[transition-state theory on PBEsol with r2SCAN+rVV10's prefactor] Au monomer at an A step (square microfacet) on Ir(111) (remark: the same calculation in r2SCAN+rVV10 missed its lab check on barriers): Γ_hop per path on the terrace at 25 °C = 1.2e+09 s⁻¹, Γ_hop per path on the terrace at 100 °C = 4.9e+09 s⁻¹, Γ_hop per path on the terrace at 250 °C = 2.4e+10 s⁻¹, Γ_hop per path on the terrace at 400 °C = 5.8e+10 s⁻¹
[transition-state theory on PBEsol with r2SCAN+rVV10's prefactor] Cu monomer at an A step (square microfacet) on Os(0001) (remark: the same calculation in r2SCAN+rVV10 missed its lab check on barriers; only a scale, as the barrier is under 3 kT): Γ_hop per path on the terrace at 400 °C = 1.4e+11 s⁻¹
[transition-state theory on r2SCAN+rVV10] Ru monomer at an A step (square microfacet) on Au(111) (remark: this method missed its lab check on barriers; the adatom is metastable, as it's lower once it enters or rearranges the surface): Γ_hop per path on the terrace at 25 °C = 2.4e+09 s⁻¹, Γ_hop per path on the terrace at 100 °C = 9.6e+09 s⁻¹, Γ_hop per path on the terrace at 250 °C = 4.6e+10 s⁻¹, Γ_hop per path on the terrace at 400 °C = 1.1e+11 s⁻¹
[transition-state theory on r2SCAN+rVV10 with PBEsol's prefactor] single Hf atom adsorbed at the B step edge (triangular microfacet) of Ru(0001) (remark: this method missed its lab check on barriers; the program warned about an electronic state; the slab's magnetism may be an artefact): Γ_hop per path on the terrace at 25 °C = 480000 s⁻¹, Γ_hop per path on the terrace at 100 °C = 1e+07 s⁻¹, Γ_hop per path on the terrace at 250 °C = 3.2e+08 s⁻¹, Γ_hop per path on the terrace at 400 °C = 2.2e+09 s⁻¹
[transition-state theory on RPBE with PBEsol's prefactor] a single Ru adatom at an A step (with a square microfacet) of Pd(111) (remark: the same calculation in r2SCAN+rVV10 missed its lab check on barriers; the adatom is metastable, as it's lower once it enters or rearranges the surface; the slab's magnetism may be an artefact; only a scale, as the barrier is under 3 kT): Γ_hop per path on the terrace at 100 °C = 1.7e+11 s⁻¹, Γ_hop per path on the terrace at 250 °C = 3.7e+11 s⁻¹, Γ_hop per path on the terrace at 400 °C = 5.7e+11 s⁻¹
[transition-state theory on r2SCAN+rVV10 with PBEsol's prefactor] homoepitaxial Nb adatom at a close-packed step on Nb(110) (remark: this method missed its lab check on barriers; the slab's magnetism may be an artefact): Γ_hop per path on the terrace at 25 °C = 1.2e+08 s⁻¹, Γ_hop per path on the terrace at 100 °C = 7.9e+08 s⁻¹, Γ_hop per path on the terrace at 250 °C = 6.8e+09 s⁻¹, Γ_hop per path on the terrace at 400 °C = 2.3e+10 s⁻¹
[transition-state theory on r2SCAN+rVV10] single Nb atom adsorbed at the B step edge (triangular microfacet) of Cu(111) (remark: this method missed its lab check on barriers; the adatom is metastable, as it's lower once it enters or rearranges the surface; functionals disagree on its spin; only a scale, as the barrier is under 3 kT): Γ_hop per path on the terrace at 25 °C = 7.4e+11 s⁻¹, Γ_hop per path on the terrace at 100 °C = 8.3e+11 s⁻¹, Γ_hop per path on the terrace at 250 °C = 9.5e+11 s⁻¹, Γ_hop per path on the terrace at 400 °C = 1e+12 s⁻¹
[transition-state theory on PBEsol with r2SCAN+rVV10's prefactor] a single Cu adatom at an A step (with a square microfacet) of Ag(111) (remark: the same calculation in r2SCAN+rVV10 missed its lab check on barriers; only a scale, as the barrier is under 3 kT): Γ_hop per path on the terrace at 100 °C = 1.2e+11 s⁻¹, Γ_hop per path on the terrace at 250 °C = 2.7e+11 s⁻¹, Γ_hop per path on the terrace at 400 °C = 4.3e+11 s⁻¹
[transition-state theory on PBEsol] Co monomer at an A step (square microfacet) on Pt(111) (remark: the same calculation in r2SCAN+rVV10 missed its lab check on barriers): Γ_hop per path on the terrace at 25 °C = 4.5e+08 s⁻¹, Γ_hop per path on the terrace at 100 °C = 2.7e+09 s⁻¹, Γ_hop per path on the terrace at 250 °C = 2e+10 s⁻¹, Γ_hop per path on the terrace at 400 °C = 6.2e+10 s⁻¹
[transition-state theory on r2SCAN+rVV10] single Ni atom adsorbed at the B step edge (triangular microfacet) of Al(111) (remark: this method missed its lab check on barriers; the adatom is metastable, as it's lower once it enters or rearranges the surface; only a scale, as the barrier is under 3 kT): Γ_hop per path on the terrace at 400 °C = 3.3e+11 s⁻¹
[transition-state theory on RPBE with PBEsol's prefactor] Ni monomer at an A step (square microfacet) on Hf(0001) (remark: the same calculation in r2SCAN+rVV10 missed its lab check on barriers; the program warned about an electronic state; the slab's magnetism may be an artefact): Γ_hop per path on the terrace at 25 °C = 4.1e+07 s⁻¹, Γ_hop per path on the terrace at 100 °C = 3.9e+08 s⁻¹, Γ_hop per path on the terrace at 250 °C = 5.2e+09 s⁻¹, Γ_hop per path on the terrace at 400 °C = 2.1e+10 s⁻¹
[transition-state theory on RPBE] a single Sn adatom at an A step (with a square microfacet) of Co(0001) (remark: the same calculation in r2SCAN+rVV10 missed its lab check on barriers; only a scale, as the barrier is under 3 kT): Γ_hop per path on the terrace at 25 °C = 2e+11 s⁻¹, Γ_hop per path on the terrace at 100 °C = 2.5e+11 s⁻¹, Γ_hop per path on the terrace at 250 °C = 3.4e+11 s⁻¹, Γ_hop per path on the terrace at 400 °C = 3.9e+11 s⁻¹
[transition-state theory on r2SCAN+rVV10] Al monomer at an A step (square microfacet) on Re(0001) (remark: this method missed its lab check on barriers; only a scale, as the barrier is under 3 kT): Γ_hop per path on the terrace at 400 °C = 3e+11 s⁻¹